Calculated properties

optPBE-vdW gives RbCdSbBr3Cl3 (space group P1) (remark: doubtful: it relaxed to a cell whose proportions differ from the given one's by over 8%) an electron effective mass m* of 1.01 mₑ.
r²SCAN gives the cubic GaCoRuZr(110) surface (space group F-43m) (film thickness 6.5 Å) a nearest-neighbor distance averaged over all atoms of 2.563 angstrom, a distance between the top and bottom atomic planes of the slab of 4.443 angstrom and a closest atom–atom distance of 2.453 angstrom.
MACE-MPA-0 (machine-learned potential) gives the (11-20) surface of Hf4AuGaN2 (space group P-6m2) (8.0 Å film) a surface energy σ of 1.58 J m⁻².
HSE12 predicts that monoclinic ordered PbSe0.375Te0.625 (space group P2/m) has a median optical transition energy of 2.790 eV.
LDA predicts that an Ag(Cu) center in hexagonal BiCuBa (space group P-6m2) (substitution level 1/8) has a DOS near E_F (about ±0.4 eV) of 0.362 states/eV per atom.
HISS gives the tetragonal CuBaPS4(100) surface (space group I-4) (film thickness 16.9 Å) a calculated minimum direct energy gap of 3.818 eV.
r²SCAN predicts that tetragonal InCu8 (space group I4/mmm) has a calculated E_g of 0.00 eV.
HSE06 predicts that a neutral In(Ca) center in hexagonal Al5InCaBa4 (space group P-6m2) (supercell of 44 atoms) has a DOS near E_F (about ±0.4 eV) of 0.437 states/eV per atom.
HSE06+D3 predicts that rhombohedral Hf3S3Se2Te (space group R3) has a calculated E_g of 1.04 eV.
HSE06 gives a neutral C interstitial in HfRh6Sb (space group P4/mmm) (32-atom cell) a DOS near E_F (about ±0.4 eV) of 0.436 states/eV per atom.
r²SCAN predicts that a neutral Sc(Lu) center in rhombohedral Sc2LuYO6 (space group R3) (40-atom cell, chemical potentials of the pure elements) has a formation enthalpy of 0.18 eV.
PBEsol predicts that the hexagonal GaZnTi(11-20) surface (space group P-6m2) (film thickness 16.7 Å) has a DOS near E_F (about ±0.2 eV) of 0.537 states/eV per atom.
TPSS gives the tetragonal ReCsO4(001) surface (space group I4_1/amd) (film thickness 7.3 Å) an E_vac − E_VBM of 7.27 eV.
HSE12 predicts that the monoclinic Rb2Te5(001) surface (space group C2/m) (film thickness 15.3 Å) has an E_vac − E_VBM of 3.76 eV.
rVV10 gives an ultrathin sheet of monoclinic MoTaSe4 (space group Cm) (1-layer-thick film) a formation energy per atom of -0.57 eV/atom.
TM predicts that hexagonal HfTe (space group P-6m2) has a DOS near E_F (about ±0.2 eV) of 0.126 states/eV per atom.
r²SCAN predicts that a (100) surface slab of Co4CaAs2 (~14 Å thick, indexed on the ordered crystal's axes, outermost As replaced by P) has a net spin moment of 0.70 μB per atom.
PBEsol gives the (010) surface of Pb4SnS4Se (space group Imm2) (8.9 Å film) an electron affinity (EA) of 3.66 eV.
r²SCAN gives rhombohedral ordered Mg0.4Cd0.6S0.8Te0.2 (space group R3m) a calculated E_g of 0.83 eV.
r2SCAN+D4 gives a neutral Cu vacancy (next to 6 Cu and 6 Si) in Cu3Si2 (space group R-3m) (35-atom cell, Si-rich) a formation enthalpy of 0.68 eV.
WC gives MoP2 (space group Cmc21) a DOS near E_F (about ±0.4 eV) of 0.181 states/eV per atom.
r2SCAN+SOC predicts that WPt4Cu3 (space group I4/mmm) (remark: doubtful: it includes the strain energy of another functional's geometry) has a formation energy per atom of -0.18 eV/atom.
DD-r2SCANH gives a Sb(Se) center (site 1 of 3) in monoclinic PdSe6Cl2 (space group P2_1/c) (substitution level 1/24) a calculated largest energy gap near the Fermi level of 1.537 eV, a calculated energy gap between occupied and unoccupied states of 1.537 eV, a net spin magnetization integrated over the cell of 1 Bohr magnetons and a largest local magnetic moment (spin contribution) of 0.369 Bohr magnetons.
HSE06 predicts that Sc substituting for Hf in Ba2LaHfO6 (space group C2/m) (1 in 4) has a substitution energy E_sub of 3.85 eV.
r2SCAN-L predicts that ZrTiCo2Ge2 (space group Cm) has a calculated E_g of 0.00 eV.
HISS+SOC gives orthorhombic CuLaCaSSe2 (space group Cmcm) a calculated largest energy gap near the Fermi level of 2.230 eV and a calculated energy gap between occupied and unoccupied states of 2.230 eV.
PBEsol gives orthorhombic Co5Si3 (space group Cmmm) a ρ_calc of 7.675 g/cm3, a nearest-neighbor distance averaged over all atoms of 2.326 angstrom, a lattice parameter a of 6.307 angstrom, a lattice parameter b of 7.254 angstrom, a c of 3.584 angstrom and a mean separation ⟨d⟩ between cobalt and its 8 closest neighbors of 2.402 angstrom.
HSE06 predicts that the monoclinic SnZnY2(010) surface (space group P2_1/m) (film thickness 4.2 Å) has a DOS near E_F (about ±0.2 eV) of 0.930 states/eV per atom.
PBEsol gives the hexagonal PdLaSi(11-20) surface (space group P6_3/mmc) (film thickness 6.3 Å) a surface energy σ of 1.44 J m⁻².
HSE06 predicts that the monoclinic Al2NP(010) surface (space group Cm) (film thickness 3.5 Å) has an electron affinity (EA) of 2.88 eV.
HSE06 predicts that a neutral Va(Te) center (next to 3 Cu and 1 Ta) in tetragonal VTaCu6Te8 (space group P-4m2) (supercell of 32 atoms) has a calculated largest energy gap near the Fermi level of 1.347 eV and a calculated energy gap between occupied and unoccupied states of 1.347 eV.
r²SCAN gives the (100) surface of InGa4P5 (space group I-4m2) (5.9 Å film) an electron affinity (EA) of 4.90 eV.